DFT-LDA gives rutile-type TiO₂ ((111) film strained 25% of the way to the lattice of WO2, space group C2/c, the ideal rutile cell's axes a ≤ b, single domain at 0 K and fixed strain) (remark: the same calculation in r2SCAN+rVV10 missed its lab check; undoped rutile TiO2 comes out much too soft) a ⟨ε_s⟩ of 213, a total (electronic + ionic) out-of-plane dielectric constant of 231, a static dielectric constant along a of 149, a zero-frequency dielectric constant for E ∥ b of 149 and a c-axis static dielectric constant of 341.
PBE0-D3(BJ) gives the gas-phase reaction Sn(NH2)(NMe2)3 → Sn(NMe2)3 + NH2 a Sn-N internuclear distance to the outgoing ligand in the undissociated reactant of 2.030 angstrom, a summed Wiberg-Mayer bond order to the departing ligand of 0.82, a relaxed bond stiffness (inverse compliance) of the bond being cleaved of 256 N/m, a Σq_Bader over the atoms of the leaving ligand, reactant state of -0.53 e and an electronic dissociation energy with fragments kept at their geometries in the reactant of 323 kJ/mol.
r2SCAN meta-GGA predicts that an O atom (bonded to 1 In and 3 Zn; 3.20 Å from the defect) at an O vacancy holding two H (charge +2; as one H on metal and a hydroxyl; the missing O was bonded to 2 In and 1 Ga; nearest metals Ga at 1.7 Å, In at 2.1 Å, Zn at 3.2 Å, In at 3.3 Å and Zn at 3.4 Å) in amorphous In-Ga-Zn-O (In:Ga:Zn = 5:1:6) (remark: not checked against measurements; a learned potential made the glass; without the cell's charged background, about 0.2 eV higher per unit of positive charge; with the core hole its sign may differ) has an O 1s XPS binding energy shift (initial-state approximation) referenced to the mean of all O sites in the defect-free film of 0.22 eV and an initial-state oxygen 1s core-electron binding energy minus that of the same atom without the defect of 0.06 eV.
transition-state theory on rev-vdW-DF2//r²SCAN+rVV10 predicts that the reaction [C4H10O3P]H* + MoCl5 → [C4H10O3P]MoCl4* + HCl at a full inhibitor layer of butylphosphonic acid (bound by BuPO3H2 → PC4H10O3* + ½ H2; 5.7 per nm²) on Ru (0001), bare (1.57 nm² cell, gas at 10 Pa) (remark: not checked against measurements; each molecule is taken to wait as the bound ion; from a constrained structure, not a true saddle; the adsorbed precursor is ionized, so this holds only at about one per cell; the final products' energy is unknown; the reference layer relaxed to a lower form; with estimated vibrations) has a log10 of the net rate per site in s⁻¹ at 250 °C, ignoring competing reactions of -30.5, a log10 of the net rate per site in s⁻¹ at 400 °C, ignoring competing reactions of -23.1 and a log10 of the net rate per site in s⁻¹ at 550 °C, ignoring competing reactions of -19.2.
transition-state theory on RPBE-D3(0) on r²SCAN+rVV10 geometries gives a defect-free freestanding 1H-WS₂ monolayer with one Ar atom on it (remark: not checked against measurements; rough, by a factor of ten or more; no tunnelling) a log10 of the permeation rate per pore in s⁻¹ from the gas at 1 bar and 25 °C of -242.9 and a log10 of the permeation rate per pore in s⁻¹ from the gas at 1 bar and 400 °C of -104.6.
r²SCAN on r²SCAN+rVV10 geometries predicts that reacted SiHCl3 (split into Cl2HSi (on Si and Ti) and Cl (on Ti)) on clean (001) face of TiSi₂ in the C54 structure (coverage 0.64 per nm²) (remark: the thin slab distorts; the surface is metastable, as it has a lower form; other products may be lower) has a work function after adsorption of 4.02 eV.
DFT-LDA gives Ca-doped, O-deficient tetragonal HfO₂ (P42/nmc) with Ca on 6.25% of cation sites and compensating vacancies on 3.12% of O sites (clamped to the polar phase's (111) plane at -2% biaxial strain, in its own lowest orientation, one quasi-random Hf30Ca2O62 cell) (remark: the same calculation in r2SCAN+rVV10 missed its lab check; the tetragonal cell is distorted, and is tetragonal only on average) a mean static dielectric constant at fixed strain of 22.3, a zero-frequency out-of-plane permittivity, strain-clamped, with the fourfold axis roughly 55° from the film normal of 24.2, a lowest principal static dielectric constant at constant strain of 20.3, a middle eigenvalue of the static dielectric tensor at fixed strain of 22.3 and a highest principal static relative permittivity at constant strain of 24.4.
PBEsol on rescaled r²SCAN geometries predicts that an interstitial chlorine atom in AlMo₃ (Pm-3n) (most stable site, Cl next to 3 Mo and 2 Al, Cl taken from HCl with release of H2) (remark: not checked against measurements) has a dissolution energy neglecting zero-point vibrations of 6.93 eV and a ZPE-corrected solution energy (ZPE from r2SCAN) of 6.95 eV.
ωB97M-V//ωB97X-D3(BJ) gives the gas-phase dissociation SnMeBr3⁺ → SnBr3 + CH3⁺ (remark: not checked against measurements) an energy of dissociation at 0 K of 2.68 eV.
transition-state theory on r²SCAN+rVV10 predicts that the reaction O-H* + Si3H8 → O-SiH(SiH3)2* + H2 on SiOCH model surface of methylated a-SiO₂ (2.8 Si-CH₃/nm², 1.4 OH/nm²) (1.45 nm² cell, gas at 10 Pa) (remark: this method missed its lab check on sticking probabilities; one patch of a glass that a learned potential made; the slab may have a lower form) has an Arrhenius activation energy at 250 °C, relative to the adsorbed state of 1.46 eV, a lg(A/s⁻¹) for the forward reaction of the adsorbed reactant, T = 250 °C of 12.0, a log10 of the surface reaction rate constant relative to the adsorbed state, k in s⁻¹, T = 250 °C of -2.1, a common logarithm of the rate coefficient for the reverse process (per second) at 250 °C of -9.8 and a log10 of the fraction of impinging molecules that react at 250 °C of -15.3.
r2SCAN meta-GGA gives gallium(III) antimonide an isotropic on-site force constant of Ga of 7.9 eV/Å².
r2SCAN meta-GGA predicts that Ni on La's site in hexagonal La2O3 (P-3m1) (in its lowest form at each charge) (remark: the supercell may bias an open shell's anisotropy; not checked against measurements) has a P_min (q = 0), lowest principal value of the elastic dipole tensor P_ij (P > 0 for expansion) of -8.8 eV, an intermediate eigenvalue of the elastic dipole tensor in charge state 0 (positive for lattice expansion) of -8.8 eV and a largest principal value of the elastic dipole tensor in charge state 0 (positive for lattice expansion) of 0.6 eV.
rev-vdW-DF2 gives an adlayer of atomic Si on Si-terminated PtSi(011) (axes b < a < c) (1.58 nm² cell) (remark: the surface itself rearranges; lies above a mixture of thinner and denser layers in rev-vdW-DF2) a Φ at 7.6 adsorbates per nm² of 4.64 eV and a Bader net charge per adsorbed species (mean) at 7.6/nm² of 0.25 e.
vdW-DF2 gives ZrCp(NMe2)3 adsorbed on bare Ti(0001) (coverage 0.84 per nm², intact) (remark: the same calculation in r2SCAN+rVV10 missed its lab check; at best metastable, as a reacted form is lower in r2SCAN+rVV10) an adsorption energy E_ads (negative = exothermic) of -1.58 eV.
HSE06 on r²SCAN geometries predicts that an In atom (bonded to 6 O; 2.97 Å from the defect) at interstitial H (charge +1; as a hydroxyl; nearest metals Zn at 2.5 Å, In at 2.6 Å, Ga at 3.0 Å, In at 3.0 Å and In at 3.2 Å) in non-crystalline InGaZnO₄ (remark: such values missed their lab check, which had only other elements; a learned potential made the glass; includes a lasting rearrangement of the glass) has a nuclear quadrupole interaction constant C_Q(¹¹⁵In) of -169 MHz.
binary-encounter-Bethe (BEB) theory on Hartree-Fock orbitals with an ωB97M-V threshold predicts that gaseous Cu(OMe) (name: methoxocopper) (remark: not checked against measurements; Hartree-Fock's electronic state may differ from DFT's) has a rate coefficient for ionization by electron impact (Maxwell–Boltzmann distribution, k_BT_e = 2 eV) of 3.9e-16 m³/s, a rate coefficient for ionization by electron impact (Maxwell–Boltzmann distribution, k_BT_e = 3 eV) of 2.3e-15 m³/s, a rate coefficient for ionization by electron impact (Maxwell–Boltzmann distribution, k_BT_e = 5 eV) of 1.2e-14 m³/s and a rate coefficient for ionization by electron impact (Maxwell–Boltzmann distribution, k_BT_e = 10 eV) of 5.6e-14 m³/s.
ωB97M-V//ωB97X-D3(BJ) predicts that gaseous CClI2 (name: chlorodiiodomethyl radical) has an energy change of the cation on relaxation from the neutral geometry of -0.16 eV and a ΔE for anion relaxation from the neutral equilibrium structure of -1.05 eV.
HSE06 on r²SCAN+rVV10 geometries predicts that antipolar orthorhombic (Pbca) ZrO₂ doped with 3.12 cat.% Ca, charge-compensated by oxygen vacancies on 1.56% of the O sites (clamped to the polar phase's (001) plane at -3% biaxial strain, in its own lowest orientation, one quasi-random Zr31CaO63 cell) (remark: not checked against measurements) has a calculated E_gap (counting any defect levels) of 5.24 eV.
B2GP-PLYP-D3(BJ)//ωB97X-D3(BJ) predicts that the gas-phase dissociation ScCl2(NEtMe) → ScCl(NEtMe) + Cl (remark: not checked against measurements) has an energy required to break the bond at T = 0 K of 5.41 eV.
DFT (PBEsol) gives the band of the bend of SiH bonded to three Si (8 modes per cell) at the reacting site after the step SiHCl3(g) → SiCl3* + H* (at two bonded surface atoms (bare Si and bare Si)) on otherwise hydrogen-covered silicon (110) face (1.3 nm² cell) (remark: not checked against measurements; the product may have lower forms) an infrared intensity I_⊥ (per cell, field perpendicular to the surface plane) of 3.6 km/mol.
r2SCAN meta-GGA predicts that Cu migration by the interstitial mechanism in HfO2 (Pca21) (path: the lowest for long-range travel along one line, charge +1) (remark: not checked against measurements) has a migration barrier E_m of 1.11 eV, a migration volume ΔV_m = ∂E_m/∂P of 3.2 Å3, a dE_m/dε for in-plane biaxial strain, (001) plane (ε > 0 in tension) of -85 meV/% and a slope of the hopping barrier versus tensile strain for uniaxial loading along [100] of -65 meV/%.
r²SCAN ΔSCF on r²SCAN+rVV10 geometries predicts that a surface Si atom (bonded to H, 4 Ni and Si; 0.2 Å above the adsorbate-free surface's top heavy atom) beside reacted EtSH (split into C2H5S (on Si) and H (on Si)) on bare NiSi(010), in the setting Pnma, whose b is the shortest axis (coverage 0.89 per nm²) (remark: its lab check passed, but had no case like this; the thin slab distorts; the surface is metastable, as it has a lower form; other products may be lower) has a Si 2p3/2 core-level binding energy (CLBE, Fermi-level reference, aligned to one measured peak) of 99.15 eV, a ΔBE(Si 2p3/2) vs. the substrate peak of -0.42 eV, a Si 2p3/2 initial-state shift vs. the substrate line of -0.53 eV and a final-state relaxation term in BE(Si 2p3/2) − BE(substrate Si 2p3/2) of 0.11 eV.
DD-RSH-CAM predicts that an interstitial iron atom in Al₇InN₈ (Cm) (an ordered alloy) has a distance between Fe and its nearest neighbor N in the +3 charge state of 1.90 angstrom, a distance between Fe and its nearest neighbor N in the +2 charge state of 1.96 angstrom, a distance between Fe and its nearest neighbor N in the +1 charge state of 2.07 angstrom and a distance between Fe and its nearest neighbor N in the 0 charge state of 1.88 angstrom.
r²SCAN+rVV10 predicts that B-doped wurtzite AlN with B on 4.17% of cation sites (stress-free, one quasi-random Al46B2N48 cell) has a cell volume normalized per cation site of 20.32 Å3, an axial ratio c/a of 1.603 and a mean u parameter of 0.3814.
r²SCAN on r²SCAN+rVV10 geometries predicts that reacted CF3COOH (split into C2F3O2 (on Ir) and H (on O)) on Ir(111), with a quarter layer of O in fcc hollows (2×2) (coverage 0.98 per nm²) (remark: other products may be lower) has a work function after adsorption of 5.76 eV.
transition-state theory on r²SCAN+rVV10 (no better than guessing on published processes) gives the initial uptake of MoCl5 after the inhibitor (dimethylamino)trimethylsilane (100 Pa; a layer with a one-molecule gap in each cell wherever it stays) on pristine Mo(110) compared with an amorphous Si₃N₄ surface carrying 4.3 NH₂ and 4.3 NH groups per nm² (precursor at 10 Pa) (remark: this method missed its lab check on sticking probabilities; first steps on ideal surfaces, not a film's selectivity; one patch of a glass that a learned potential made; the slab has a lower form; this approach missed its lab check on selectivity; uptake on Mo(110) may be too high; uptake on Si3N4 may be too high) a lg of the substrate-to-substrate uptake rate ratio, Mo(110) divided by Si₃N₄, T = 250 °C of 0.0, a lg of the substrate-to-substrate uptake rate ratio, Mo(110) divided by Si₃N₄, T = 400 °C of 0.1 and a lg of the substrate-to-substrate uptake rate ratio, Mo(110) divided by Si₃N₄, T = 550 °C of 0.5.
HSE06 ΔSCF on r²SCAN geometries gives an arsenic dopant on a silicon site in β-trisilicon tetranitride (P6₃/m) (charge +1, atom: Si with 4 N at 1.72 to 1.76 Å, 2.9 Å from the defect) (remark: such values missed their lab check; the frozen core may make Si's shifts 10 to 20% too large) a Si 2p binding energy shift with respect to the pristine bulk of 0.64 eV.
r²SCAN+rVV10 gives Sb on Zn's site in ZnTe (F-43m) a number of unpaired electrons (q = +2) of 1, a number of unpaired electrons (q = +1) of 0.0, a number of unpaired electrons (q = 0) of 1, a number of unpaired electrons (q = -1) of 0.0, a number of unpaired electrons (q = -2) of 1 and a local magnetic moment on the Sb atom in charge state +2, within its PAW sphere of 0.08 μB.
r²SCAN-D4//ωB97X-D3(BJ) gives the dissociation of IrF₃ into IrF₂ and F in the gas phase (remark: not checked against measurements) an energy required to break the bond at T = 0 K of 3.64 eV.
DFT (PBEsol) gives pseudomorphic Pt on Ta(110) (remark: the same calculation in r2SCAN+rVV10 missed its lab check on wetting; the program warned about an electronic state) a monolayer binding energy per adatom, relative to atoms in vacuum, for the first ML (> 0 if bound) of 7.62 eV.
ωB97X-D3(BJ) gives the product complex of the gas-phase protolysis RhCp(CO)2 + CH3OH → Rh(CH3O)(CO)2 + CpH (singlet) a rhodium–carbon distance for the bond that the reaction cleaves of 2.33 angstrom, a MBO of the Rh–C bond that breaks in the reaction of 0.70, a hydrogen–oxygen distance for the bond that the reaction cleaves of 4.61 angstrom, a MBO of the H–O bond that breaks in the reaction of 0.00, a r(Rh–O) for the bond made in the reaction of 1.96 angstrom and a rhodium-oxygen bond order from Mayer analysis for the bond that the reaction forms of 0.60.
optB88-vdW//rev-vdW-DF2 gives adsorbed Si₃H₈ + adsorbed F → adsorbed SiH₃SiH₂SiH₂ + adsorbed HF on Si-terminated tetragonal WSi₂(112) (remark: not checked against measurements) a reaction energy with each species adsorbed separately of 0.91 eV.